Computed values

carbon (C), isolated sheet, +2% in-plane uniaxial strain perpendicular to the shortest lattice vector / DFT-PBEsol / E_strained − E_unstrained 10.82 meV atom⁻¹ / uniaxial stress as force per unit width (positive for tension) 6.594 N/m
CsCl-type ruthenium monosilicide (Pm3̄m), ε_biax = +1.5% in the (110) plane / DFT-PBEsol / lowest ω_opt(Γ) (< 0 if imaginary) 192.8 cm-1
TiW3 (C2/m), -1% uniaxial strain along [010] / DFT-PBEsol / DOS within ~0.2 eV of EF 0.670 states/eV per atom / E_strained − E_unstrained 1.289 meV atom⁻¹ / longitudinal stress in uniaxial tension (+) or compression (−) -2.796 GPa
sodium telluride (Na₂Te) (P6₃/mmc) / GW (G0W0@PBE) / calculated min. direct gap 2.053 eV